First-principles data

Compound  Space group  System  Method  Remark  Result
Co7Fe2Ni3  No. 8  -  HSE12s  -  computed band gap E_g 0.00 eV
Cd4S3Se2Sn  No. 160  -  DFT-r2SCAN  -  average electron effective mass 0.21 m_0
GeSi4Sn  No. 164  -  HSE12  doubtful  computed smallest valence-to-conduction band gap at the same k-point 0.797 eV
Co6Nb7 μ phase  -  -1% uniaxial strain along [1-100]  DFT-r2SCAN  -  volume 14.0 Å3/atom
ordered Sr0.5Ca1.5Si0.5Ge0.5  No. 8  -  MACE-MPA-0+D3(BJ) (machine-learned potential)  -  polycrystalline transverse sound velocity 2.701 km s⁻¹; Debye temperature from elastic constants 295.4 K
Fr2Sb3  Fmmm  -  DFT-HSE06  -  computed band gap E_g 0.57 eV
ClGaS  No. 38  -0.75% biaxial strain in the (001) plane  DFT (LDA)  -  average electron effective mass 0.36 m_0
BCCoSc  No. 6  Pm order with 33% unlike pairs  MACE-MPA-0 (machine-learned potential)  -  energy relative to the ordered Pmm2 structure -22.04 meV per atom